Computed values

At the r2SCAN+rVV10//rev-vdW-DF2 level, the reaction MoCl5* + H* → MoCl4* + HCl* on Mo/N-terminated β-Mo2N(001) (remark: the same calculation in rev-vdW-DF2 missed its lab check; may include the slab's own magnetism; only an estimate, as no saddle converged; further bonds break past the saddle) shows an activation energy relative to the separately adsorbed reactants of 1.93 eV.
At the rev-vdW-DF2 level, the reaction Mo(C2H5)I3* + H* → MoI3* + C2H6* on the Mo(110) surface (remark: this method missed its lab check; further bonds break past the saddle) shows an activation energy relative to the separately adsorbed reactants of 0.86 eV.
At the r2SCAN+rVV10//rev-vdW-DF2 level, the elementary step Al(CH3)2Cl2* + TiCl3* → Ti(CH3)Cl3* + Al(CH3)Cl2* on the Al-terminated (110) surface of γ-TiAl (remark: the same calculation in rev-vdW-DF2 missed its lab check; the energy of spin polarization is rev-vdW-DF2's; the saddle is only one stage's, and another may be higher; DFT didn't follow the whole path; the saddle is mainly another motion than the bond's breaking; the slab's lower magnetic state isn't used) shows an activation energy relative to the separately adsorbed reactants of 0.66 eV.
According to optB88-vdW//rev-vdW-DF2, the reaction Si2H6* + Br* → SiH3SiH2* + HBr* on Si-terminated ZrSi2(021) (axes c < a < b) (remark: the same calculation in rev-vdW-DF2 missed its lab check; a pose with a barely broken bond is lower; probably too high; only an estimate, as no saddle converged) has an activation energy relative to the separately adsorbed reactants of 1.03 eV.
At the rev-vdW-DF2 level, the reaction Ta(CH3)3Cl2* + Al(CH3)3* → Al(CH3)3Cl* + Ta(CH3)3Cl* on Al-terminated Al3Ta(110) (remark: this method missed its lab check; an adsorbed state has a lower form, perhaps behind a barrier; DFT didn't follow the whole path) shows an activation energy relative to the separately adsorbed reactants of 0.36 eV.
At the r2SCAN+rVV10//rev-vdW-DF2 level, the surface reaction H2O(ads) + O(ads) → 2 OH(ads) on Ru(10-11) (remark: the same calculation in rev-vdW-DF2 missed its lab check) shows an activation energy relative to the separately adsorbed reactants of 0.35 eV.
At the optB88-vdW//rev-vdW-DF2 level, the reaction Ir(CH2CHCH2)* + O* → Ir(CH2CHCH)* + OH* on the Ir(211) surface (remark: the same calculation in rev-vdW-DF2 missed its lab check) shows an activation energy relative to the separately adsorbed reactants of 1.48 eV.
At the rev-vdW-DF2 level, the reaction Al(C2H5)3F* + RhF5* → Al(C2H5)2F* + Rh(C2H5)F5* on Al/Rh-terminated RhAl(110) (remark: this method missed its lab check; a bond is so stretched that an adsorbate may be little more than its pieces; the barrier may be far too high, as the path may not begin at the reactant's lowest pose; the path may not begin at the reactant's pose; only an estimate, as no saddle converged; a reactant or product has no intact minimum) shows an activation energy relative to the separately adsorbed reactants of 2.05 eV.
At the r2SCAN+rVV10//rev-vdW-DF2 level, the reaction Al(CH3)2* + CuCl* → Al(CH3)2Cl* + Cu* on Cu(111) (remark: the same calculation in rev-vdW-DF2 missed its lab check; the path may rise further; a lower minimum lies just before the saddle; only an estimate, as no saddle converged; the top lies below the separated reactants or products) shows an activation energy relative to the separately adsorbed reactants of -0.03 eV.
At the r2SCAN+rVV10//rev-vdW-DF2 level, the surface reaction TiNI3(ads) + H(ads) → TiNI2(ads) + HI(ads) on N/Ti-terminated TiN(100) (remark: the same calculation in rev-vdW-DF2 missed its lab check) shows an activation energy relative to the separately adsorbed reactants of 1.76 eV.
According to RPBE//rev-vdW-DF2, the step Si2H6* + F* → SiH3SiH2* + HF* on the Ru/Si-terminated (110) facet of RuSi in the CsCl structure (remark: an adsorbate has partly split) has an activation energy relative to the separately adsorbed reactants of 1.48 eV.
According to rev-vdW-DF2, the reaction (CH3)3CNH2* + O* → CH3C(CH2)(CH3)NH2* + OH* on the W(110) surface (remark: this method missed its lab check) has an activation energy relative to the separately adsorbed reactants of 1.44 eV.